| Formula | Space group | Case | Method | Remark | Result |
|---|---|---|---|---|---|
| As2BiTl3 | #160 | - | r2SCAN meta-GGA | - | ΔH_f 0.0 eV atom⁻¹ |
| AuKTe2 | #127 | - | r2SCAN+rVV10 | - | electron band mass 0.61 m_e |
| CsBr3 | Pnma | - | r2SCAN meta-GGA | - | calculated E_gap 2.5 eV |
| BrHRa | #129 | - | r2SCAN meta-GGA | - | magnetization M 0.0 μ_B/atom |
| NaAg2 | Fd-3m | - | r2SCAN meta-GGA | - | ρ(300 K) 6 μΩ·cm |
| Cl5CsSn2 | #140 | - | r2SCAN+rVV10 with independent particles and HSE06's gap | - | IPA optical dielectric constant 4.06; V_d 17.0; difference in optical absorption threshold between polarizations 0.89 eV; optical absorption coefficient α at 589 nm 0.00 per μm |
| O4Pt2Ra | #62 | - | r2SCAN meta-GGA | - | average volume per atom 16 Å³ per atom |
| Cd2PtO4 | Cmmm | temperature: 300 | Boltzmann equation in PET-OMAD, on a structure that the potential relaxed and DFT didn't | - | mean phonon thermal conductivity κ_ph at 300 K from the Peierls-Boltzmann equation with a learned interatomic potential 8.09 W m-1 K-1; lattice thermal conductivity along the most conductive direction at 300 K from the Boltzmann transport equation with a machine-learned potential 12.47 W m-1 K-1; MLIP-BTE phonon thermal conductivity at 300 K, minimised over all directions 5.90 W m-1 K-1; MLIP-based Boltzmann-transport lattice thermal conductivity anisotropy (highest/lowest direction) at 300 K 2.11; isotropic average of κ_l at 300 K in the absence of isotopic disorder (MLFF-based Boltzmann transport calculation) 8.18 W m-1 K-1; mean relative phonon linewidth at 300 K (BTE, machine-learning potential) 3.2 % |
| BaBr2 | Pbcm | - | r2SCAN+rVV10 | - | magnetization M 0.0 μ_B/atom |
| P4PdRu | #4 | - | r2SCAN meta-GGA | - | high-frequency dielectric constant 24.55 |
| B6Hg4O13 | #217 | - | r2SCAN meta-GGA | - | average volume per atom 11 Å³ per atom |
| Cd2MgSr | #225 | - | r2SCAN meta-GGA | - | ΔH_f -0.2 eV atom⁻¹ |
| YPd7As2 | I4/mmm | - | r2SCAN, for the best-conducting or the mean polarisation | above a zero of ε1 at 1.13 eV that is too damped to count | first plasmon energy E_p (best-conducting or mean polarisation) 12.09 eV |
| Cu2F5K | #65 | - | harmonic phonons (r2SCAN, with PBEsol's Born charges) | - | minimum optical phonon frequency at q = 0 (r2SCAN, imaginary given as negative) 88 cm^-1; r2SCAN maximum zone-center phonon frequency without the nonanalytic correction 535 cm^-1; lowest r2SCAN phonon frequency at zone-boundary points q = G/2 (negative if imaginary) 41 cm^-1; max. imag. phonon freq. (r2SCAN, listed as negative, 0 if none) 0 cm^-1; ω_max (r2SCAN) 573 cm^-1; ⟨ω_ph⟩ (r2SCAN) 234 cm^-1 |
| LiPd3H2 | Cmmm | - | DFT (PBEsol) | - | ρ(300 K) 13 μΩ·cm |
| NaAg2SbO4 | P2/c | - | r2SCAN meta-GGA | - | calculated E_gap 1.1 eV |